Al$_4$AsGa$_4$P$_7$ in No. 160, Al$_{\mathrm{Ga}}^{0}$ (site 3 of 4), relative to the pure elements, supercell of 48 atoms
functional: optB86b-vdW
remark: doubtful: it includes the strain energy of another functional's geometry
E$_f$: -0.49 eV

NiMn2O4 in Imma, neutral O vacancy (next to 3 Mn and 1 Ni), 28-atom cell, from the pure elements
functional: HSE06
remark: doubtful: it includes the strain energy of another functional's geometry
E$_f$: 2.74 eV

GeH$_2$K$_3$NO$_3$ in No. 2, V$_{\mathrm{H}}^{0}$ (site 2 of 2), relative to the pure elements, supercell of 40 atoms
functional: PET-OMat-S (machine-learned potential)
E$_f$: 2.26 eV

HgMgSe$_3$Zn in No. 156, F$_{\mathrm{i}}^{0}$, relative to the pure elements, supercell of 24 atoms
functional: HSE06
remark: doubtful: it includes the strain energy of another functional's geometry
E$_f$: -2.22 eV

HfSi$_4$Ti$_3$ in No. 26, V$_{\mathrm{Si}}^{0}$ (next to 2 Hf, 2 Si and 5 Ti), relative to the pure elements, supercell of 32 atoms
functional: PET-MAD-S 1.6 (machine-learned potential)
E$_f$: 2.28 eV

HfPd9Bi2 in P4/mmm, neutral Hf interstitial, 24-atom cell, from the pure elements
functional: r²SCAN
E$_f$: 5.80 eV

MgScCu2Ga2 in P-3m1, neutral Mg-on-Cu antisite, 36-atom cell, from the pure elements
functional: r²SCAN
E$_f$: 0.60 eV

Pb$_2$SSe in No. 6, V$_{\mathrm{S}}^{0}$ (site 2 of 3), relative to the pure elements, supercell of 24 atoms
functional: PBEsol
E$_f$: 2.14 eV